Calculated properties

wurtzite GaN (P6$_3$mc), complex formed by Fe substituting for Ga and O substituting for N, charge 0, spin 2, about Cs symmetry, nucleus: Ga with 4 N at 1.92 to 1.96 Å, 3.09 Å from the atom with the most spin, mean of 2 alike; DFT-HSE06; nuclear quadrupole coupling constant (NQCC) of gallium-69 -6.64 MHz; electric field gradient asymmetry parameter 0.43; net spin within the atom's Voronoi cell 0.007 electrons; N$_s$↑ − N$_s$↓ in the atom's PAW sphere 0.002 electrons; p-orbital spin population in the atom's PAW sphere 0.003 electrons; d-orbital spin population in the atom's PAW sphere 0.003 electrons
β-Ga$_2$O$_3$, Bi substituting for Ga, charge +1, spin 1/2, on the Ga site with 6 O at a mean 2.00 Å, about Cs symmetry, nucleus: Ga with 6 O at 1.91 to 2.12 Å, 3.16 Å from the atom with the most spin, mean of 2 alike; DD-PBE0 on HSE06 geometries; nuclear quadrupole coupling constant (NQCC) of gallium-69 4.62 MHz; net spin within the atom's Voronoi cell -0.001 electrons